DFT results

r2SCAN+rVV10 predicts that Ba4GeBr3 (P2/c) has an avg. Bader charge (Ba) of 1.24 e, an avg. Bader charge (Ge) of -2.16 e and an avg. Bader charge (Br) of -0.94 e.
DFT (r2SCAN) gives TaPtAl (I4mm) an avg. Bader charge (Ta) of 0.31 e, an avg. Bader charge (Pt) of -1.75 e and an avg. Bader charge (Al) of 1.44 e.
DFT (r2SCAN) predicts that NaBe4SbO7 (P63mc) has an avg. Bader charge (Na) of 0.90 e, an avg. Bader charge (Be) of 1.76 e, an avg. Bader charge (Sb) of 3.14 e and an avg. Bader charge (O) of -1.58 e.
DFT (r2SCAN) gives NiRh6Ir5 (Cmmm) an avg. Bader charge (Ni) of 0.23 e, an avg. Bader charge (Rh) of 0.07 e and an avg. Bader charge (Ir) of -0.13 e.